First-principles data

Calculations on O-adsorbed Ir(111) (θ = 3.9 O/nm², initially adsorbate-free surface) (0.76 nm² cell) with r2SCAN+rVV10 (remark: from a provisional projection) yield an initial-state average ICOHP of the back bonds to Ir left unbroken, for surface Ir that gains 1 added O neighbors of -1.53 eV and an average back-bond ICOHP to Ir after surface modification (unbroken bonds, surface Ir with 1 added O) of -1.38 eV.